Computed values

formula & symmetry & system & theory & remark & result \\
\hline
RhAl & Pm-3m & Zn on Rh's site, rich limits set by the pure elements or spontaneous vacancies, ignoring other compounds & r2SCAN & not checked against measurements & solution energy of Zn under Rh-rich conditions, relative to bulk Zn 2.61 eV; solution energy of Zn under Al-rich conditions, relative to bulk Zn 0.83 eV \\
AlMo$_3$ & Pm-3n & substitutional Ta on the Al site & r2SCAN & not checked against measurements & dissolution energy of Ta with elemental bulk Ta and Al as reference states 1.45 eV \\
TaTiN$_2$ & I4$_1$/amd & oxygen trapped by the nitrogen vacancy, O environment Ta_3Ti_3N_2, vacancy formation included, chemical potentials: O from O$_2$ gas, removed N from the pure element & r2SCAN+rVV10 on rescaled r2SCAN geometries & not checked against measurements; the real crystal is probably full of vacancies, unlike this ideal one & E$_{sol}$ (no ZPE) -1.41 eV; dissolution energy with r2SCAN zero-point correction -1.40 eV \\
trinickel silicide & Pm-3m & interstitial Sn & r2SCAN & not checked against measurements; a lower, disordered structure isn't counted; it pushes an atom of Ni off its site & heat of solution of Sn from bulk tin 5.28 eV \\